Computed values

PBE+D3(BJ) predicts that W3ZrS4Se4 in No. 187 (-1.2% biaxial strain in the (0001) plane) has a DOS within ~0.4 eV of EF of 0.259 states/eV per atom, an E(ε) − E(0) of 3.695 meV per atom and a mean in-plane stress (negative in compression) of -2.445 GPa. GFN1-xTB (tight binding) gives NbW3S7Se in No. 156 a DOS within ~0.4 eV of EF of 0.251 states/eV per atom, a shear modulus (VRH average) of 27.68 GPa, a VRH-averaged elastic modulus E of 71.88 GPa, an elastic stiffness coefficient c11 of 178.2 GPa, an elastic stiffness coefficient c12 of 37.55 GPa and an elastic stiffness coefficient c13 of 13.86 GPa. LDA predicts that TiTaNbN3 in No. 12 has a DOS within ~0.4 eV of EF of 0.418 states/eV per atom and a total energy with respect to the Imm2-ordered phase of 1.012 meV per atom. optB88-vdW gives ordered Ta0.5Nb0.5WS2Se2 in No. 187 (+0.8% biaxial strain in the (0001) plane) a DOS within ~0.4 eV of EF of 0.414 states/eV per atom.